Simulation summary

otherwise H-saturated Si(110) surface, band of the twist of GeH2 bonded to Ge and Si (one mode per cell) at the reacting site after the step Ge2H6(g) → Ge2H5* + H* (at two bonded surface atoms (bare Si and bare Si)), A_cell = 1.3 nm²
functional: r2SCAN+rVV10
remark: the product may have lower forms
harmonic normal-mode frequency: 642 cm⁻¹
harmonic wavenumber after deuteration (H → D): 465 cm⁻¹

aluminum nitride, gallium-calcium pair (Ga(Al)–Ca(Al)), charge 0, spin 1/2, about C1 symmetry, nucleus: N with 4 Al at 1.86 to 1.91 Å, 2.79 Å from the atom with the most spin
functional: PBEsol on HSE06 geometries
¹⁴N isotropic hyperfine coupling constant: 1.84 MHz
axial part b of the ¹⁴N hyperfine interaction (A∥ = a_iso + 2b): 3.33 MHz
¹⁴N nuclear quadrupole coupling constant: 0.09 MHz
net unpaired spin inside the atomic Voronoi polyhedron: 0.062 electrons

θ-alumina, magnesium dopant on an aluminum site, Al site type: 6 × O at mean 1.93 Å, spin polarization 1 μB at q = 0 and 0 μB at q = -1
functional: r²SCAN
remark: depends on the cell's size; such values missed their lab check
ħΩ (charge 0, 0/-1 configuration coordinate): 48 meV
reorganisation energy λ for q = -1, starting at the q = 0 equilibrium geometry: 0.41 eV
Huang–Rhys factor S for relaxation in charge state -1 from the geometry of charge state 0: 4.2
ħΩ (charge -1, 0/-1 configuration coordinate): 61 meV
PL FWHM (0 K, electron capture, initial charge 0): 0.48 eV

Mg at the Σ13 (510)[001] symmetric tilt grain boundary in fcc Cu, substituting for Cu, 1.02 solute atoms per nm²
functional: r²SCAN
minimum Mg-Cu internuclear distance: 2.69 angstrom
Bader-analysis charge state of the magnesium solute (negative = electrons gained): 1.60 e
solute-induced expansion normal to the boundary (relative to the clean boundary): 0.04 angstrom

zinc-blende GaP (space group F-43m), Pt on Ga's site, charge +1, spin 1, about Cs symmetry, nucleus: P with 4 Ga at 2.35 to 2.36 Å, 5.96 Å from the atom with the most spin, mean of 2 alike
functional: PBEsol on HSE06 geometries
remark: the ground state is unsure; the isotropic part lacks core polarization; in a test radical the isotropic part was over 25% off the all-electron value
³¹P isotropic hyperfine interaction a_iso: 16.6 MHz
³¹P anisotropic hyperfine coupling constant b (A∥ = a + 2b): 7.58 MHz

OH-terminated m-ZrO2(-111) (4.5 bridging OH nm⁻²), C atom (in C9H17N2O3Zr; bonded to H, 2 C and Zr; one of 5 alike) of the adsorbed product of the step O-Zr(C5H5)(NMe2)2* + O3 → O-Zr(C5H5)(NMe2)(NMeCH2-OOOH)* (earlier: ZrCp(NMe2)3 binds at O-H and loses NMe2 as HNMe2), areal coverage of 0.75 per square nanometer
functional: r2SCAN on r2SCAN+rVV10 geometries
remark: the product may have lower forms
ground-state Bader charge of C: -0.17 e
final-state Bader charge of C, including the core-hole charge: -1.29 e
number of electrons gained by the adsorbate on core-hole formation from Bader analysis, which overestimates the charge transfer: 0.20
initial-state C 1s CLS range over like atoms (max − min): 0.17 eV

atomically adsorbed molybdenum on O-covered Mo3Si(110) (Si-terminated, initial O coverage 5.9 per nm²), lateral cell area: 1.35 nm²
functional: optB88-vdW//rev-vdW-DF2
remark: the same calculation in rev-vdW-DF2 missed its lab check on clean surfaces; the layer rearranges into a higher form than its reference, and a lower one may exist
formation energy referenced to solid Mo: 0.84 eV
weakening of adsorption relative to the clean surface (positive if weaker): -0.35 eV

H3PO4-facilitated water attack on cluster-modeled SiO2 (Si(OSiH3)2Cl-OSiH3) with Si-O bond rupture in an aqueous medium, 3 added explicit waters, c(etchant) = 1 mol/L, along the associative path
functional: ωB97M-V/SMD//B3LYP-D4
remark: this method missed its lab check
electronic energy of the entrance-channel complex relative to the separated-reactant asymptote: -43.2 kJ/mol
electronic energy of the second intermediate (adduct) relative to the isolated reactants: -23.5 kJ/mol
E_elec(TS3, Si–O cleavage) − ΣE_elec(isolated reactants): -12.1 kJ/mol

wurtzite Al0.67Sc0.33N(0001) film sandwiched between Ti-terminated TiN(111) electrodes under short-circuit conditions, 8 cation planes thick, ordered alloy with zigzag chains of the rarer cation, rock-salt TiN strained to fit the film, abrupt single-domain model, polarized from bottom to top, with one N vacancy in the outermost layer at the bottom interface, one per 55 Å², neutral cell, planes counted from the interface that the polarization points away from
functional: r2SCAN+rVV10
remark: not checked against measurements; the electrode is strained by up to 5.6%
layer-averaged cation Bader charge (cation layer 7): 2.22 e
layer-averaged cation Bader charge (cation layer 8): 1.74 e

CH3CH(CH3)OH adsorbed on the Ru(0001) surface precovered with 5.9 × 10^14 CH3/cm², lateral cell area: 1.02 nm²
functional: RPBE//rev-vdW-DF2
remark: the same calculation in rev-vdW-DF2 missed its lab check on clean surfaces
adsorption energy, with more negative values meaning stronger binding: 0.37 eV
weakening of adsorption relative to the clean surface (positive if weaker): 0.39 eV

α-quartz SiO2 (space group P3221), C on Si's site next to Hf on Si's site, charge +1, spin 1/2, about C1 symmetry, nucleus: O with 2 Si at 1.60 to 1.62 Å, 2.52 Å from the atom with the most spin
functional: DD-PBE0 on HSE06 geometries
¹⁷O A_iso: -4.38 MHz
anisotropic ¹⁷O hyperfine coupling constant b (A∥ = a + 2b): -8.70 MHz
¹⁷O quadrupolar coupling constant CQ: -5.17 MHz
net unpaired spin inside the atomic Voronoi polyhedron: 0.043 electrons

reaction Si3H8* → SiH3SiH2* + SiH3* on Ru/Si-terminated CsCl-type RuSi(110) precovered with 3.1 PF3 per nm², lateral cell area: 0.97 nm²
functional: rev-vdW-DF2
remark: this method missed its lab check on clean surfaces' barriers; the saddle has no imaginary mode on a rigid slab; the barrier may be too low, as DFT didn't follow the whole path
transition-state energy referenced to the vapour-phase reactant: -1.24 eV
ΔETS relative to the clean surface (gas-phase reference for both): 1.45 eV

Ge4Se3S (space group #2), indium dopant on a germanium site, at the 2i position of the ordered alloy, a site surrounded by 1 S and 2 Se atoms at 2.53 Å on average
functional: HSE
remark: a charge may not be stable; not checked against measurements
transition level ε(0/+) measured from the VBM: 0.34 eV
transition level ε(0/+) measured down from the CBM: 1.12 eV
transition level ε(−/0) measured from the VBM: 0.51 eV
transition level ε(−/0) measured down from the CBM: 0.95 eV

h-BN (space group P63/mmc), B on N's site, net spin 1 μB at charge +1 and 0 μB at charge 0
functional: r²SCAN
ΔQ in the one-dimensional configuration coordinate diagram (+1/0): 9.22 amu^½ Å
largest single-atom relaxation between charge states +1 and 0: 0.76 angstrom

layered hexagonal phase of AlN containing gallium at 12.5% and lanthanum at 12.5% of the cation sites, constrained to stay flat, fully relaxed, single Al36Ga6La6N48 SQS
functional: r2SCAN+rVV10
ECN of Al: 4.0
mean interatomic distance from Al to its bonded neighbors: 1.933 angstrom
ECN of La: 4.6
mean interatomic distance from La to its bonded neighbors: 2.337 angstrom
ECN of Ga: 4.2
mean interatomic distance from Ga to its bonded neighbors: 2.012 angstrom

zinc-blende GeSi (space group F-43m), Au on Ge's site, ordered model, charge +1
functional: r2SCAN + T-matrix
remark: not checked against measurements; rough, as its electronic state depends on the k-points; the real, disordered material conducts heat much less well
minimum resonant phonon-scattering frequency, sharp or broad, from the phase shifts δ(ω): 1.2 THz